Simulation summary

r2SCAN predicts that Au8In2Ga (space group Immm) has an E_form of -0.12 eV per atom.

r2SCAN gives BaGaGe (space group P-6m2) a plasma frequency ωp of 3.84 eV, a √⟨v_F²⟩ of 6.13 ×10⁵ m/s, a ρ·λ of 21.2 ×10⁻¹⁶ Ω m², a plasma frequency along the direction where it is lowest of 2.32 eV, a max. plasma freq. of 4.41 eV and an electrical resistivity times electron mean free path (ρ·λ) for transport along the best axis of 16.5 ×10⁻¹⁶ Ω m².

r2SCAN predicts that RuRhAl2 (space group P4/mmm) has an average interband contribution to Im(ε) in the 800–2500 nm range of 13.

r2SCAN+U+rVV10 gives C3H7MnNO6 (space group Pna2_1) a nearest-neighbour N–H distance of 1.02 Å, a nearest-neighbour H–C distance of 1.10 Å, a nearest-neighbour C–O distance of 1.25 Å and a nearest-neighbour Mn–O distance of 2.17 Å.

r2SCAN predicts that K2LiBO3 (space group C2) has a 3p orbital population per K atom (occupied states) of 5.9, a barycentre of the filled part of the K 3p band referenced to the valence band edge Ev of -12.54 eV, a 2p orbital population per B atom (occupied states) of 1.1, a barycentre of the filled part of the B 2p band referenced to the valence band edge Ev of -3.77 eV, a 2p orbital population per O atom (occupied states) of 5.1 and a barycentre of the filled part of the O 2p band referenced to the valence band edge Ev of -2.15 eV.

r2SCAN gives SrCa2SbO6 (space group P1) a dE_g/dP of -1.1 meV/GPa, a computed band gap volume deformation potential of 0.11 eV, a computed volume deformation potential of the minimum direct band gap of 0.04 eV, a log-log slope of magnetic moment versus volume of 0.17 and a B of 98.9 GPa.

r2SCAN+rVV10 gives RaCa4Te5 (space group C2/m) a density-of-states mass of conduction electrons of 0.80 m_e, a CB effective density of states at 300 K of 1.8e+19 cm^-3, a gap to the next-higher conduction band of 0.91 eV, a mh* of 0.67 m_e, a hole density-of-states effective mass of 0.92 m_e and a valence band effective density of states Nv at 300 K of 2.2e+19 cm^-3.

r2SCAN+rVV10 gives In3Se (space group Imma) a plasma frequency ωp of 4.78 eV, a √⟨v_F²⟩ of 7.82 ×10⁵ m/s, a ρ·λ of 18.2 ×10⁻¹⁶ Ω m², a plasma frequency along the direction where it is lowest of 4.57 eV, a max. plasma freq. of 5.13 eV and an electrical resistivity times electron mean free path (ρ·λ) for transport along the best axis of 15.1 ×10⁻¹⁶ Ω m².